First-principles data

| crystal | symmetry | case | functional | remark | result |
|---|---|---|---|---|---|
| Zr5FePt2(010) | Pbam | 10.3 Å slab | r2SCAN meta-GGA | - | average nearest-neighbour interatomic distance 2.550 Å; film thickness measured between the outermost atomic centers 8.936 Å; shortest interatomic distance 2.318 Å |
| HgGa4As4S(11-20) | R3m | 4.0 Å slab | HSE06 hybrid DFT | - | average nearest-neighbour interatomic distance 2.397 Å; film thickness measured between the outermost atomic centers 2.813 Å; shortest interatomic distance 2.392 Å |
| CsTiTe2(001) | C2/c | 8.8 Å slab | HSE06 hybrid DFT | - | average nearest-neighbour interatomic distance 2.953 Å; film thickness measured between the outermost atomic centers 7.660 Å; shortest interatomic distance 2.518 Å |
| ordered Hf0.5Zr0.5As0.5P0.5(11-20) | P-6m2 | 5.5 Å slab | r2SCAN meta-GGA | - | average nearest-neighbour interatomic distance 2.517 Å; film thickness measured between the outermost atomic centers 4.031 Å; shortest interatomic distance 2.436 Å |
| MoNi2Zn(110) | P4/mmm | 11.1 Å slab | r2SCAN meta-GGA | - | average nearest-neighbour interatomic distance 2.489 Å; film thickness measured between the outermost atomic centers 9.594 Å; shortest interatomic distance 2.405 Å |
| Nb8In(100) | I4/mmm | 14.7 Å slab | r2SCAN meta-GGA | - | average nearest-neighbour interatomic distance 2.792 Å; film thickness measured between the outermost atomic centers 13.21 Å; shortest interatomic distance 2.634 Å |
| Sc2Sb(101) | P4/nmm | 11.0 Å slab | r2SCAN meta-GGA | - | average nearest-neighbour interatomic distance 2.902 Å; film thickness measured between the outermost atomic centers 9.447 Å; shortest interatomic distance 2.773 Å |
| ordered Ga0.5Al0.5As(11-20) | P-3m1 | 7.5 Å slab | r2SCAN meta-GGA | - | average nearest-neighbour interatomic distance 2.585 Å; film thickness measured between the outermost atomic centers 7.234 Å; shortest interatomic distance 2.575 Å |
| Tb2Mo3Si4 | P21/c | (010) surface, 6.8 Å film | DFT (PBEsol) | - | average nearest-neighbour interatomic distance 2.545 Å; film thickness measured between the outermost atomic centers 5.920 Å; shortest interatomic distance 2.392 Å |
| U2N2Te(101) | I4/mmm | 3.7 Å slab | DFT (PBEsol) | - | average nearest-neighbour interatomic distance 2.305 Å; film thickness measured between the outermost atomic centers 1.938 Å; shortest interatomic distance 2.124 Å |
| MoPt5 | - | (010) film, about 12 Å thick, with Ni for the outermost Pt | DFT (PBEsol) | - | average nearest-neighbour interatomic distance 2.570 Å; geometric thickness (center to center of the outermost atoms) 9.064 Å; distance from a substituted site to the nearest host atom in the film 2.477 Å |
| Sr3GeO(100) | Pnma | 14.2 Å slab | HSE06 hybrid DFT | - | average nearest-neighbour interatomic distance 2.645 Å; film thickness measured between the outermost atomic centers 13.29 Å; shortest interatomic distance 2.440 Å |
| InSb | - | (110) thin film, thickness of about 8 Å, with substitution of the outermost Sb by As | DFT (PBEsol) | - | average nearest-neighbour interatomic distance 2.764 Å; geometric thickness (center to center of the outermost atoms) 7.218 Å; distance from a substituted site to the nearest host atom in the film 2.641 Å |
| BaCd2(110) | Imma | 4.4 Å slab | r2SCAN meta-GGA | - | average nearest-neighbour interatomic distance 3.100 Å; film thickness measured between the outermost atomic centers 3.115 Å; shortest interatomic distance 2.947 Å |
| Zr2Ni2Sn(100) | P4_2/mnm | 7.0 Å slab | r2SCAN meta-GGA | - | average nearest-neighbour interatomic distance 2.569 Å; film thickness measured between the outermost atomic centers 5.755 Å; shortest interatomic distance 2.468 Å |
| GdCu2In | - | (110) film, about 9 Å thick, with Lu for the outermost Gd | DFT (PBEsol) | - | average nearest-neighbour interatomic distance 2.748 Å; geometric thickness (center to center of the outermost atoms) 7.279 Å; distance from a substituted site to the nearest host atom in the film 2.736 Å |
| beta-BiFeO3(001) | Pnma | 10.7 Å slab | DFT (PBEsol) | not the ground state | average nearest-neighbour interatomic distance 1.963 Å; film thickness measured between the outermost atomic centers 9.784 Å; shortest interatomic distance 1.817 Å |
| SrUO4 | R-3m | (11-20) surface, 5.8 Å film | HSE06 hybrid DFT | - | average nearest-neighbour interatomic distance 2.103 Å; film thickness measured between the outermost atomic centers 4.230 Å; shortest interatomic distance 1.907 Å |
| NaErCl4(001) | P2/c | 6.8 Å slab | DFT (PBEsol) | - | average nearest-neighbour interatomic distance 2.548 Å; film thickness measured between the outermost atomic centers 5.782 Å; shortest interatomic distance 2.481 Å |
| ordered Hf0.25Zr0.25Ti0.5N(110) | P4mm | 6.6 Å slab | r2SCAN meta-GGA | - | average nearest-neighbour interatomic distance 2.103 Å; film thickness measured between the outermost atomic centers 4.689 Å; shortest interatomic distance 1.977 Å |
| LaNi3Si2(10-10) | P6_3/mmc | 3.4 Å slab | r2SCAN meta-GGA | - | average nearest-neighbour interatomic distance 2.351 Å; film thickness measured between the outermost atomic centers 2.003 Å; shortest interatomic distance 2.236 Å |
| Pd5Au(100) | C2/m | 6.8 Å slab | r2SCAN meta-GGA | - | average nearest-neighbour interatomic distance 2.769 Å; film thickness measured between the outermost atomic centers 4.710 Å; shortest interatomic distance 2.760 Å |
| CrRh2Te4(001) | C2/m | 11.8 Å slab | DFT (PBEsol) | - | average nearest-neighbour interatomic distance 2.587 Å; film thickness measured between the outermost atomic centers 10.96 Å; shortest interatomic distance 2.547 Å |
| Hf2Ta2C3(11-20) | R3m | 8.0 Å slab | r2SCAN meta-GGA | - | average nearest-neighbour interatomic distance 2.123 Å; film thickness measured between the outermost atomic centers 6.562 Å; shortest interatomic distance 2.022 Å |